| compound | system | method | remark | energy (enthalpy) relative to Ab Bc stacking [meV per unit cell] | d_int (distance between the layers' facing atomic planes) [Å] |
|---|---|---|---|---|---|
| parallel bilayer of BN midway between Ab Bc and Ab Ca stacking | at 0.5 GPa vertical pressure, sites listed from the bottom up, capitals for anions | r²SCAN+rVV10 | not checked against measurements | 5.17 | 3.285 |